First-principles data

formula, symmetry, case, functional, remark, result
gas-phase electron-impact dissociative ionization SnClI2 + e⁻ → Cl⁺ + SnI2 + 2e⁻, -, -, B2GP-PLYP-D3(BJ)//ωB97X-D3(BJ), not checked against measurements, 0 K thermochemical threshold energy 14.90 eV
the gas-phase dissociation SnH(OMe) → Sn(OMe) + H, -, -, B2GP-PLYP-D3(BJ)//ωB97X-D3(BJ), not checked against measurements, BDE(0 K) 2.58 eV
the gas-phase reaction InCl2(OMe) → InCl(OMe) + Cl, -, -, PBE0-D3(BJ), not checked against measurements, BDE at 298 K 353.6 kJ mol⁻¹; reaction entropy at 298 K and 1 bar 129 J/(mol K)
gas-phase reaction AsF3 + NH3 → AsF2(NH2) + HF, -, -, r2SCAN-D4//PBE0-D3(BJ), not checked against measurements; the saddle lies below the separated products; the barrier from the reactants' complex may be much higher, single-step enthalpy barrier at 298 K from separated reactants 43.6 kJ mol⁻¹
the aqueous reaction SiF2(SiH3)2 + H2O2 → SiF2(SiH3)(OSiH3) + H2O, -, "undissociated molecules at 1 mol/L in pure water, no explicit solvent", ωB97M-V/SMD//B3LYP-D4, checked against only a few measurements, "Gibbs free energy change for the reaction at 25 °C -549.8 kJ mol⁻¹; reaction energy (electronic, no ZPE or thermal corrections) -565.6 kJ mol⁻¹"
ZnO, -, "complex formed by Cu at the Zn position and H in an interstitial position (Cu_Zn–H_i), lowest-energy configuration for each charge state", HSE06 hybrid DFT, it may have changed its form; not checked against measurements, change in defect formation energy at -2% biaxial strain in the (001) plane for charge state 0 109 meV
"bare NiSi(010), in the setting Pnma, whose b is the shortest axis", -, "N atom (in N2; bonded to N, and to Ni of the surface) of reacted N2O (split into N2 (on Ni) and O (on Si)), coverage 0.89 per nm²", PBEsol ΔSCF on r2SCAN+rVV10 geometries, "not checked against measurements; the thin slab distorts; the surface is metastable, as it has a lower form; other products may be lower", "core-level N 1s binding-energy shift (relative to N bonded to N and O in gaseous N2O, after adding the adsorbate-free surface's work function) -7.21 eV"
sinoite (Si2N2O), -, "complex formed by B at the Si position and a vacant O site (B_Si–Va_O), charge 0, spin 1/2, about C1 symmetry, nucleus: N with 3 Si at 1.72 to 1.73 Å, 1.73 Å from the atom with the most spin", DD-PBE0 on HSE06 geometries, -, ¹⁴N isotropic hyperfine coupling constant 22.7 MHz; nitrogen-14 anisotropic hyperfine parameter (A∥ − a)/2 3.47 MHz; CQ(¹⁴N) -2.15 MHz; spin density integrated over the atom's Voronoi cell 0.068 electrons
the aqueous half-reaction [Ce(SO4)2(H2O)5] + H2O + e⁻ ⇌ [Ce(SO4)2(H2O)6]⁻, -, "ligand, in any protonation state: sulfate", ωB97M-V/C-PCM//B3LYP-D4 with no outer waters and a literature proton hydration energy, the same calculation in ωB97M-V/SMD missed its lab check, standard electrode potential relative to the standard hydrogen electrode (SHE) 1.94 V
gas-phase reaction GaCl2 → GaCl + Cl, -, -, a collision-limit estimate on PBE0-D3(BJ), not checked against measurements, log₁₀ of the upper-bound high-pressure-limit rate coefficient in s⁻¹ at 200 °C -7.4; log₁₀ of the upper-bound high-pressure-limit rate coefficient in s⁻¹ at 300 °C -3.5; log₁₀ of the upper-bound high-pressure-limit rate coefficient in s⁻¹ at 400 °C -0.7
the gas-phase reaction ZnMeCl → ZnCl + Me, -, -, PBE0-D3(BJ), -, "R(Zn-C_LG) in the reactant, LG = leaving group 1.910 Å; Σ(Wiberg-Mayer bond orders) to the leaving ligand 0.66; inverse compliance constant of the breaking bond 242 N/m; atoms-in-molecules (AIM) charge on the leaving ligand in the reactant -0.32 e; non-ZPE-corrected dissociation energy to fragments in their unrelaxed geometries 350 kJ mol⁻¹"
gas-phase reaction ZrCp2Cl2 + HF → ZrCpFCl2 + CpH, -, -, r2SCAN-D4//PBE0-D3(BJ), not checked against measurements; the barrier from the reactants' complex may be much higher, single-step enthalpy barrier at 298 K from separated reactants 61.3 kJ mol⁻¹
gas-phase dissociative electron attachment e⁻ + CoCp(NH3) → Co(NH3)⁻ (as loosely held pieces) + Cp, -, -, ωB97M-V//ωB97X-D3(BJ), not checked against measurements, 0 K thermochemical threshold energy 3.14 eV
a-InGaZnO4 model prepared by cooling at 270 K/ps, -, "O atom (bonded to 1 In and 2 Ga; to 1 In, 2 Ga and 1 Zn without the defect; 3.32 Å from the defect) at an O vacancy (charge 0; the missing O was bonded to 1 In, 1 Ga and 2 Zn; nearest metals Zn at 1.8 Å, Ga at 1.9 Å, In at 2.0 Å, Zn at 2.5 Å and Zn at 3.7 Å)", r2SCAN meta-GGA, not checked against measurements; a learned potential made the glass; with the core hole its sign may differ, O 1s BE shift (initial state only) vs. mean O BE of the defect-free film 0.07 eV; initial-state chemical shift of the O 1s XPS binding energy from the same atom's defect-free value -0.07 eV
MoSi2, I4/mmm, Mn at the Mo position (Mn_Mo), r2SCAN + defect scattering theory, "not checked against measurements; only the initial slope, as a whole at.% may add far less; it's magnetic in only some functionals", "Δρ0,avg/c in the dilute limit 18.3 μΩ cm per at.%; dilute-limit defect resistivity per at.% for current along a 21.4 μΩ cm per at.%; dilute-limit defect resistivity per at.% for current along c 12.0 μΩ cm per at.%"
δ-Ni2Al3, P-3m1, "(10-10) top surface, current along [-12-10], single crystal with fully diffuse surfaces", r2SCAN + a Boltzmann size-effect model, not checked against measurements; its bulk resistivity comes from a calculation that missed its lab check, electrical resistivity as a 5 nm thin film at 295 K 15.8 μΩ·cm; electrical resistivity as a 10 nm thin film at 295 K 10.6 μΩ·cm; electrical resistivity as a 20 nm thin film at 295 K 7.66 μΩ·cm
neutral Ge–Si bond hydrolysis in Ge(SiH3)3–SiH3 (SiGe cluster model) in water, -, "microsolvated by 3 additional waters, in pure water, direct adduct-free channel", PBE0-D3(BJ)/SMD//B3LYP-D4, this method missed its lab check; ωB97M-V's barriers for Ge and SiGe are far above those from measured etch rates, Δ‡G at 25 °C (greatest increase from the reactants or any preceding local minimum) 214.1 kJ mol⁻¹; common logarithm of the transition-state theory (TST) rate per bond per second in pure water at 25 °C -24.7
F-loss channel forming WF2(OH)⁻ in DEA to gaseous WF3(OH), -, -, CCSD(T)//ωB97X-D3(BJ), not checked against measurements, 0 K thermochemical threshold energy 4.33 eV
formation of the I⁺ fragment ion from gaseous ScI2⁺ by neutral loss of ScI, -, -, ωB97M-V//ωB97X-D3(BJ), "not checked against measurements; includes a large, rough spin-orbit shift; unsure, as CCSD(T) disagrees; a ground state's spin is unsure", dissociation energy D_0 6.77 eV
otherwise adsorbate-free Si(001)(2×1), -, "band of the Ge-H stretch of GeH bonded to Ge and two Si (2 modes per cell) at the reacting site before the step H* + H* → H2(g) (at the two atoms of one dimer (Ge-H and Ge-H)), 2.4 nm² supercell", r2SCAN+rVV10, "not checked against measurements; this method's intensities are noisy on Si and Ge, and weak ones by twofold or more", "infrared intensity I⊥ (per cell, field perpendicular to the surface plane) 43 km/mol"
hawleyite (CdS), -, Fe at the Cd position (Fe_Cd), HSE06 hybrid DFT, this method missed its lab check, upper limit of the stable charge-state range 1 e; lowest stable charge state 0.00 e
amorphous In-Ga oxide (In:Ga = 1:1), -, "Ga atom (bonded to 4 O; 2.67 Å from the defect) at interstitial H (charge -1; as H on metal; nearest metals Ga at 1.6 Å, In at 1.9 Å, Ga at 2.7 Å, In at 2.9 Å and Ga at 3.0 Å)", HSE06 on r2SCAN geometries, such values missed their lab check; a learned potential made the glass; usually not the lowest form at this charge, quadrupole interaction constant C_Q of the ⁷¹Ga nucleus 15.9 MHz
non-crystalline In-Zn oxide of metal composition In:Zn = 1:3, -, "O atom (bonded to 1 In and 3 Zn at 1.92 to 2.16 Å), melt-quench model no. 2, without defects", LAK on r2SCAN geometries, such values missed their lab check; a learned potential made the glass, ¹⁷O quadrupolar coupling constant C_Q -0.90 MHz
clean silicon (001) 2×1 surface with one antimony atom just beneath the site, -, "reaction SiH4(g) → SiH3* + H* (dissociative adsorption) at the two atoms of one dimer (bare Si and bare Si), surface cell area 2.36 nm²", transition-state theory on r2SCAN+rVV10, this method missed its lab check on barriers; a barrierless path may exist; its electronic state is in doubt, "decadic logarithm of the rate per available site in 1/s, from the gas phase over the barrier, at 1 Torr and 400 °C 2.6; decadic logarithm of the rate per available site in 1/s, from the gas phase over the barrier, at 1 Torr and 600 °C 2.7; decadic logarithm of the rate per available site in 1/s, from the gas phase over the barrier, at 1 Torr and 800 °C 2.8; decadic logarithm of the rate per available site in 1/s, from the gas phase over the barrier, at 1 Torr and 1000 °C 2.9; log10 of the rate constant in s⁻¹ from the adsorbed state at 400 °C 9.7; log10 of the rate constant in s⁻¹ from the adsorbed state at 600 °C 10.2"
elementary step CHCC* + * → CCC* + H* on TaSi2(10-12) with Si termination, -, -, RPBE//rev-vdW-DF2, not checked against measurements; the surface itself rearranges, "surface reaction energy ΔE, each adsorbate in its own cell 0.39 eV"
hydrolytic cleavage of the indium–oxygen bond of the In2O3 model compound In(OH)F(H2O)-OIn(OH)2(H2O) by H3O⁺ in aqueous acid, -, "explicit solvation by 3 extra waters, 1 molar etchant, hydrolytic mechanism", PBE0-D3(BJ)/SMD//B3LYP-D4, "this method missed its lab check; the change with temperature is unreliable; the metal has fewer neighbors than in many solids, so may react far more easily than its film; the metal may hold too few waters; ωB97M-V's barriers on metals are below measured ones; forms with a further bridge, which can be much lower, were left out", "log₁₀(k_TST/s⁻¹) per bond (80 °C, [etchant] = 1 M) 5.5; log₁₀(k_TST/s⁻¹) per bond (160 °C, [etchant] = 1 M) 6.6"
gas-phase dissociative electron attachment e⁻ + As(SiMe3)Cl2 → AsCl2⁻ + SiMe3, -, -, PBE0-D3(BJ)//ωB97X-D3(BJ), not checked against measurements; a ground state's spin is unsure, 0 K thermochemical threshold energy 1.03 eV
wurtzite AlN, P63mc, "H on N's site, charge +2", r2SCAN meta-GGA, -, distance between H and its 3 nearest Al neighbours 2.01 Å; H–Al stretching force constant for the 3 nearest Al neighbors -0.7 eV/Å²; interatomic distance r(H–Al) to the 4th closest Al atom 2.75 Å; H–Al stretching force constant for the 4th nearest Al atom -0.7 eV/Å²
the third intermediate in the aqueous cleavage of the Si-Si bond of Si(SiH3)F2-SiH3 (a cluster model of silicon) by water (helped by ethylenediamine), -, "3 further explicit waters, etchant at 1 mol/L, associative path; at this point: with the bond broken and a new group on the center", B3LYP-D4/C-PCM, -, length of the Si–Si bond to the leaving group 4.599 Å; length of the new Si-O bond 1.576 Å; angle between the newly bound group and the leaving group at the reaction center 88 °
(101) surface of α-cristobalite SiO2 with a single-silanol density of 4.9 nm⁻², -, "Hf atom (bonded to 4 I, and to O of the surface) of intact adsorbed HfI4, adsorbed at a surface density of 0.61 × 10¹⁴ per cm²", HSE06 ΔSCF on r2SCAN+rVV10 geometries, "its lab check passed, but had no case like this; its calibration, in a metal, may not carry over; less sure for a transition metal in a compound", binding energy Eb of the hafnium 4f7/2 level with respect to the vacuum level of the surface without adsorbates (calibrated to one measured line) 22.78 eV
Al/Ni-terminated NiAl(110) with adsorbed Ni(CH3)Cl, -, -, rev-vdW-DF2, -, net atoms-in-molecules (AIM) charge of the adsorbate -1.04 e; adsorption-induced work function shift Δφ for a surface area of 0.94 nm² per adsorbate -0.21 eV; wavenumber of the stiffest harmonic adsorbate mode 2959 cm-1
reaction Ru(CH2CHCHCH2)(PhEt)* + O* → Ru(CH2CHCHCH)(PhEt)* + OH* on Ru(10-11), -, PhEt: ethylbenzene, harmonic transition-state theory on optB88-vdW//rev-vdW-DF2, the same calculation in rev-vdW-DF2 missed its lab check on barriers, "log₁₀(k1/s⁻¹), forward step, per site with θ = 1 for each adsorbed reactant, T = 200 °C -2.3; log₁₀(k1/s⁻¹), forward step, per site with θ = 1 for each adsorbed reactant, T = 300 °C 0.5; log₁₀(k1/s⁻¹), forward step, per site with θ = 1 for each adsorbed reactant, T = 400 °C 2.4; base-10 logarithm of the per-site reverse rate constant in s⁻¹ at 300 °C and unit coverages 4.9"